Simulation summary

Sn₁₉Zn₃CdSr₃Ba (No. 160) / HSE06 hybrid DFT / calculated Eg 0.1 eV
Fe3Ag3Zn2 (P4/mmm) / r2SCAN meta-GGA / theoretical density 9.02 g cm⁻³ / E_compound − E_competing phases 48 meV/atom / energy of cohesion 3.17 eV atom⁻¹ / total density of states (TDOS) at EF 0.45 per eV per atom
MnReGd₂B₄ (No. 11) / r2SCAN meta-GGA / largest site-resolved magnetic moment 7.06 Bohr magnetons / magnetisation μ0M 1.27 T / Fermi-level spin polarization magnitude 7 % / energetic preference for ferromagnetism over the lowest-lying alternative ordering -52 meV per magnetic atom
Rb₂PbF₆ (rubidium hexafluoroplumbate) (No. 164) / r2SCAN0 / static k value 7
SrCaAgInAs2H2 (Pmna) / r2SCAN meta-GGA / G-modulus 27 GPa / elastic modulus 68 GPa
ZnCdMg₁₄O₁₆ (001) surface (No. 123) / r2SCAN meta-GGA / surface energy γ 1.0 J/m2
NbTaScCaO₃N₃ (112̄6) surface (No. 146) / r2SCAN meta-GGA / surface energy γ 1.5 J/m2
Ti4TaN5 (R3m) / Eliashberg theory (on r2SCAN's linear response, with PBEsol's spin-orbit correction) / electronic heat capacity coefficient calculated with r2SCAN, after any correction for spin-orbit interaction 12.84 mJ/(mol K²) / r2SCAN superconducting critical temperature from the anisotropic Eliashberg equations with any spin–orbit coupling (SOC) correction applied 4.8 K / electron-phonon mass enhancement parameter λ 0.57 / isotropic Eliashberg Tc 4.8 K / spread of the SC gap Δ(k) over the FS (r2SCAN, incl. any SOC correction) 36 % / clean-limit λL (r2SCAN, SOC-corrected where applicable) 61 nm
Al₄Ir (No. 12) / r2SCAN meta-GGA / rms Fermi velocity 5.69 10⁵ m/s / intraband plasma frequency for a-axis polarisation 4.54 eV / plasma energy along the b direction 3.20 eV / plasma energy along the c direction 4.04 eV
PtAsP (No. 198), temperature: 600, bands: hse06, doping: 21 / Boltzmann transport at a constant relaxation time (r2SCAN's bands fitted to HSE06's, with spin-orbit coupling) / S (p-type, 10²¹ cm⁻³, 600 K, constant τ) 78 μV K⁻¹ / hole conductivity effective mass at p = 10²¹ cm⁻³ and 600 K 0.31 m₀ / p-type Fermi surface complexity factor Nv*K* (10²¹ cm⁻³, 600 K) 9.3 / power factor S²σ at optimal hole doping at 600 K for a relaxation time of 10 fs 69.6 μW/(cm K²) / best-axis power factor S²σ at optimal hole doping at 600 K for a relaxation time of 10 fs 69.6 μW/(cm K²) / p-type PF_best/PF_worst at 600 K and the optimal doping for the best axis 1.0
AgBa₂P (No. 225) / HSE06 hybrid DFT / calculated Eg 0.6 eV
Ga₂BaSiS₆ (No. 1), temperature: 300 / Boltzmann equation in the hybrid HSE06 / average lattice thermal conductivity at 300 K (HSE06) 0.83 W/(m K) / lattice contribution to the thermal conductivity at 300 K, minimized over direction (Boltzmann equation, HSE06 hybrid functional) 0.76 W/(m K) / highest-to-lowest directional ratio of lattice thermal conductivity κl at 300 K obtained by solving the BTE with HSE06 1.16 / average phonon linewidth-to-frequency ratio at 300 K from the Boltzmann transport equation with HSE06 2.83 % / κC/(κP + κC) at 300 K (phonon BTE, HSE06) 14.26 %
Ba6SrBi3F8 (P4/mmm), wavelength: 633, thickness: 10 / PBEsol, from the optical spectrum / ħω_p (Drude) 3.53 eV
Re₆Sr₄O₁₉ (No. 197) / HSE06 hybrid DFT / calculated Eg 0.0 eV
breyite (calcium metasilicate) (No. 2) / Boltzmann equation in r2SCAN / ratio of coherence conductivity κc to total lattice thermal conductivity κL at 300 K (BTE with the r2SCAN functional) 16.52 % / κL,max/κL,min at 300 K (r2SCAN, BTE) 1.58 / κ_lat along the lowest-conductivity axis (T = 300 K, r²SCAN) 2.30 W/(m K) / average frequency-normalised phonon linewidth at 300 K (Boltzmann transport, r2SCAN) 2.03 % / orientation-averaged phonon thermal conductivity at 300 K from r²SCAN Boltzmann transport calculations 2.97 W/(m K); vs measured: thermal conductivity 4.03 W/(m K) (wollastonite, polycrystal, 298 K)
MoAlO₃ (No. 160), temperature: 300 / Boltzmann equation in r2SCAN+U (remark: without scattering by spins) / average lattice thermal conductivity at 300 K (r2SCAN+U) 48.4 W/(m K) / smallest principal value of the lattice thermal conductivity tensor at 300 K from the Boltzmann transport equation with r²SCAN+U 45.04 W/(m K) / lattice thermal conductivity anisotropy κ_max/κ_min at 300 K (r2SCAN+U, BTE) 1.11
Ti₃MgN₄ (No. 221) / G0W0 from r2SCAN / G0W0 electron lifetime at 2 eV 3.0 fs / G₀W₀ IMFP for 2 eV electrons 0.6 nm / G₀W₀ IMFP for 5 eV electrons 0.5 nm / τh at 2 eV (G₀W₀) 9.2 fs / inelastic mean free path (IMFP) of 2 eV holes from G₀W₀ 3.7 nm
Al₄GeO₈ (No. 4) / r2SCAN meta-GGA / net magnetic moment μ 0.0 μ_B/atom
CoO2 (Pbcn), (121) surface / r2SCAN meta-GGA / WF 6.4 eV
MgLiNaSiS₄ (011) surface (No. 7) / r2SCAN+rVV10 / surface energy γ 0.6 J/m2
Ti₂LuLaO₅S₂ (No. 107) / r2SCAN, of the electrons alone, at long wavelengths / birefringence Δn 0.005 / refr. index 2.502
Hf2ON2 (P-3c1) / HSE06 hybrid DFT / calculated Eg 3.6 eV
Rb2MgGeTe4 (C2/c), (11-1) surface / r2SCAN+rVV10 / surface energy γ 0.3 J/m2
Zr₇N₆F₂ (No. 164) / r2SCAN+rVV10, harmonic / lowest Γ-point optical phonon frequency (r2SCAN, negative if imaginary) 50 cm-1 / r2SCAN frequency of the highest-lying Γ phonon before the LO-TO correction 564 cm-1 / softest cell-doubling zone-boundary phonon in r2SCAN (imaginary frequencies given as negative) -83 cm-1 / frequency of the most unstable phonon mode from r2SCAN (negative, or 0 if all modes are stable) -83 cm-1 / max. phonon freq. (r2SCAN) 572 cm-1